First-principles data

LAK on r2SCAN geometries gives an In atom (bonded to 6 O at 2.10 to 2.28 Å) in a-InGaZnO₄ (low density, 5.53 g/cc) (defect-free, melt-quenched sample 3) (remark: such values missed their lab check, which had only other elements; a learned potential made the glass) a ¹¹⁵In nuclear quadrupole coupling constant (C_Q) of 72 MHz.